Simulation summary

## Tl2Sn2S5 [C2/c]
r2SCAN and r2SCAN+rVV10 results
static εr: 18.7

## ZnAlCrS4 [Imma]
r2SCAN and PBEsol+U results
static εr: 11.6

## CdCON2H4Cl2 [P-1]
r2SCAN and r2SCAN+rVV10 results
static εr: 5.8

## La3AuSiSe7 [P6_3]
r2SCAN and r2SCAN+rVV10 results
static εr: 15.2

## Ba3ThSe7 [Imm2]
r2SCAN and r2SCAN+rVV10 results
static εr: 12.0

## Hg2Cd3SeS4 [I-4m2]
r2SCAN and r2SCAN+rVV10 results
static εr: 13.8

## Li3PS4 [Pmn21]
r2SCAN meta-GGA results
static εr: 6.3

## 6H-RbMgH3
r2SCAN meta-GGA results
static εr: 7.9